DFT results

- Fe$_5$Co$_2$ (R$\bar{3}$m): r2SCAN (remark: 45% if the elements aren't told apart) Wulff area ratio A$_{hkl}$/A$_{total}$ for the dominant form 24 %
- Hf$_2$TiO$_6$ (P4$_2$/mnm): HSE06 volume per atom 11.8 Å³/atom
- YTe$_2$ (C2/m): r2SCAN net magnetization 0.00 μ_B/atom
- GaO (Imm2): r2SCAN crystal elongation from the Wulff construction 1.03, Wulff area ratio A$_{hkl}$/A$_{total}$ for the dominant form 35 %
- LN-type ZnSnO$_3$, (01$\bar{1}$5) slab: r2SCAN (remark: may be polar) γ$_{surf}$ 1.64 J m-2
- AgHg$_2$GaS$_4$ (I$\bar{4}$2m): DD-RSH-CAM with spin-orbit coupling calculated band gap E$_g$ 1.51 eV
- Ti$_3$Ta$_2$C$_4$ (C2/m), (31$\bar{2}$) slab: r2SCAN r²SCAN adsorption energy E$_{ads}$ of molecularly adsorbed H$_2$O -0.77 eV
- ZrW2O8 (C2/c), (001) surface: r2SCAN γ$_{surf}$ 0.66 J m-2